Calculated properties

* CBTSe in Ama2, orthorhombic: r²SCAN mean effective mass m* of the heavier charge carrier 1.49 mₑ
* T2-MgAl₂C₂: r²SCAN mean effective mass m* of the heavier charge carrier 0.64 mₑ
* SrPbS₂ in R-3m, rhombohedral: r²SCAN mean effective mass m* of the heavier charge carrier 0.46 mₑ
* Si₃P₂ in C2/m, monoclinic: r²SCAN mean effective mass m* of the heavier charge carrier 0.42 mₑ
* BaPb₂S₃ in I4/mmm, tetragonal: r2SCAN+rVV10 mean effective mass m* of the heavier charge carrier 0.29 mₑ
* LiAsTe₂ in Cc, monoclinic: r²SCAN mean effective mass m* of the heavier charge carrier 0.73 mₑ
* Li2HfO3 in C2/m: r2SCAN+rVV10 mean effective mass m* of the heavier charge carrier 2.08 mₑ, ratio of the larger to the smaller of the average electron and hole effective masses 2.17
* CaInI₃ in Cmcm, orthorhombic: r2SCAN+rVV10 mean effective mass m* of the heavier charge carrier 1.85 mₑ, ratio of the larger to the smaller of the average electron and hole effective masses 3.15
* TlSeH in I4/m, tetragonal: r²SCAN mean effective mass m* of the heavier charge carrier 0.35 mₑ
* CBTS in P3₁21, trigonal: r²SCAN mean effective mass m* of the heavier charge carrier 1.19 mₑ
* Rb₂SeCl₆ in Fm-3m, cubic: r2SCAN+rVV10 mean effective mass m* of the heavier charge carrier 2.27 mₑ, ratio of the larger to the smaller of the average electron and hole effective masses 4.12
* Na₂Pb₂O₃ in I2₁3, cubic: r²SCAN mean effective mass m* of the heavier charge carrier 0.39 mₑ
* BaGaSbO in Pmn21: r²SCAN mean effective mass m* of the heavier charge carrier 0.28 mₑ
* tungsten oxytetrabromide in I4, tetragonal: r2SCAN+rVV10 mean effective mass m* of the heavier charge carrier 2.95 mₑ
* ZnBe₂I₄Br₂ in Ibam, orthorhombic: r2SCAN+rVV10 mean effective mass m* of the heavier charge carrier 1.66 mₑ, ratio of the larger to the smaller of the average electron and hole effective masses 1.19
* RbCaI3 in Pnma: r2SCAN+rVV10 mean effective mass m* of the heavier charge carrier 1.42 mₑ, ratio of the larger to the smaller of the average electron and hole effective masses 1.83
* Li₂PbGeS₄ in I-42m, tetragonal: r²SCAN mean effective mass m* of the heavier charge carrier 0.63 mₑ
* CaGeSe₂ in Pm, monoclinic: r2SCAN+rVV10 mean effective mass m* of the heavier charge carrier 0.36 mₑ
* SrCa₂Sb₂ in P-3m1, trigonal: r2SCAN+rVV10 mean effective mass m* of the heavier charge carrier 0.66 mₑ
* rubidium magnesium iodide in P6₃/mmc, hexagonal: r2SCAN+rVV10 mean effective mass m* of the heavier charge carrier 1.01 mₑ, ratio of the larger to the smaller of the average electron and hole effective masses 1.97
* lithium perrhenate in P2/c, monoclinic: r²SCAN mean effective mass m* of the heavier charge carrier 3.34 mₑ, ratio of the larger to the smaller of the average electron and hole effective masses 1.77
* iodine trichloride in P-1, triclinic: r2SCAN+rVV10 mean effective mass m* of the heavier charge carrier 1.96 mₑ, ratio of the larger to the smaller of the average electron and hole effective masses 1.84
* CdZnSi₂Sb₄ in I-4, tetragonal: r2SCAN+rVV10 mean effective mass m* of the heavier charge carrier 0.30 mₑ
* RhAsTe in P2₁3, cubic: r2SCAN+rVV10 mean effective mass m* of the heavier charge carrier 1.42 mₑ